Calculated properties

| formula | space group | theory | result |
|---|---|---|---|
| Li5Tl2 | R-3m | r2SCAN meta-GGA | interband ε2 (0.5 eV) 60; interband ε2 (0.75 eV) 32; interband ε2 (1 eV) 23; interband ε2 (1.25 eV) 15; interband ε2 (1.5 eV) 11; interband ε2 (2 eV) 6.7 |
| tetragonal platinum indium antimonide (Pt7InSb2) | I4/mmm | r2SCAN meta-GGA | interband ε2 (3 eV) 12; interband ε2 (5 eV) 6.8 |
| cubic ZrCoRhAl intermetallic | F-43m | r2SCAN meta-GGA | interband ε2 (0.5 eV) 38; interband ε2 (0.75 eV) 29; interband ε2 (1 eV) 15; interband ε2 (1.25 eV) 13; interband ε2 (1.5 eV) 13; interband ε2 (2 eV) 16 |
| orthorhombic yttrium palladium arsenide (YPd5As2) | Immm | r2SCAN meta-GGA | interband ε2 (0.5 eV) 75; interband ε2 (0.75 eV) 43; interband ε2 (1 eV) 31; interband ε2 (1.25 eV) 27; interband ε2 (1.5 eV) 21; interband ε2 (2 eV) 14 |
| tetragonal Ti9NbAl2 intermetallic | P4/mmm | r2SCAN meta-GGA | interband ε2 (3 eV) 15; interband ε2 (5 eV) 7.0 |
| cubic PdPtCuGa intermetallic | F-43m | r2SCAN meta-GGA | interband ε2 (0.5 eV) 67; interband ε2 (0.75 eV) 23; interband ε2 (1 eV) 10; interband ε2 (1.25 eV) 8.8; interband ε2 (1.5 eV) 12; interband ε2 (2 eV) 12 |
| tetragonal zirconium platinum antimonide (Zr2Pt9Sb) | P4/mmm | r2SCAN meta-GGA | interband ε2 (3 eV) 28; interband ε2 (5 eV) 10 |
| monoclinic lanthanum bismuth oxide (La5Bi2O12) | C2/m | r2SCAN meta-GGA | interband ε2 (3 eV) 1.1; interband ε2 (5 eV) 0.71 |